Calculated properties

Crystal & Space group & Theory & Result \\
\hline
Li2Sn2S3 & C2/m & r2SCAN+rVV10 & density 3.87 g/cm³; energy above competing phases 45 meV/atom; cohesive energy 3.67 eV/atom \\
SbAs & R3m & the Boltzmann equation for a metal (on r2SCAN's electron-phonon coupling, with PBEsol's spin-orbit correction) & mean free path of electrons at 300 K in r2SCAN, with any correction for spin-orbit coupling 21.1 nm; phonon-limited resistivity at 300 K in r2SCAN, with any correction for spin-orbit coupling 44.00 μΩ cm; resistivity at 300 K of a square wire 8 nm wide in r2SCAN, with any correction for spin-orbit coupling 117.5 μΩ cm; Drude lifetime of the electrons at 300 K in r2SCAN, with any correction for spin-orbit coupling 28.6 fs; ratio of the highest to the lowest resistivity by direction 1.09; phonon-limited resistivity at 300 K along the best direction 41.46 μΩ cm \\